Calculated properties

Cd5S2Se2Te (space group R3m) was studied in PBE, where its formation energy from the elements equals -0.6 eV/atom. W3Hf5Si6Ge2 (space group Pmm2) was studied in LDA (remark: doubtful: it includes the strain energy of another functional's geometry), where its formation energy from the elements equals -0.3 eV/atom. Ni2PF (space group P3m1) was studied in PBE, where its formation energy from the elements equals -0.6 eV/atom. Within PBE, Cr10BGe6 (space group P-31m) is found to have a formation energy from the elements of 0.0 eV/atom. Within PBEsol, RuNiGe4 (space group R-3m) is found to have a formation energy from the elements of -0.2 eV/atom. Ga3PAsSb (space group Imm2) was studied in PET-OMAD-S+D3(BJ) (machine-learned potential), where its formation energy from the elements equals -0.2 eV/atom. PdSnSe (space group P213) was studied in vdW-DF-cx (remark: doubtful: it includes the strain energy of another functional's geometry), where its formation energy from the elements equals -0.5 eV/atom. Within PBEsol, Li2Ca4AgCd (space group R-3m) is found to have a formation energy from the elements of -0.2 eV/atom. Within PBE, HfZrVGeO8 (space group I-4) (remark: doubtful: it includes the strain energy of another functional's geometry) is found to have a formation energy from the elements of -2.7 eV/atom. Within rev-vdW-DF2, Ga2SbB3As6 (space group P3m1) is found to have a formation energy from the elements of 0.2 eV/atom. MgAs2O6 (space group P42/mnm) was studied in PBEsol (remark: doubtful), where its formation energy from the elements equals -1.6 eV/atom. Within PBE, Li2TaAsO6 (space group R3) is found to have a formation energy from the elements of -2.1 eV/atom.